First-principles data

* CaMnFeC2 in I-4m2, tetragonal: DFT (r2SCAN) imaginary part of the interband dielectric function at 0.5 eV 39, imaginary part of the interband dielectric function at 0.75 eV 20, imaginary part of the interband dielectric function at 1 eV 14, imaginary part of the interband dielectric function at 1.25 eV 16, imaginary part of the interband dielectric function at 1.5 eV 13, imaginary part of the interband dielectric function at 2 eV 9.7
* SrLaAgTe3 in Pnma, orthorhombic: r²SCAN+rVV10 average Bader volume of Ag 22.6 Å^3, average Bader volume of Sr 20.6 Å^3, average Bader volume of La 23.8 Å^3, average Bader volume of Te 41.0 Å^3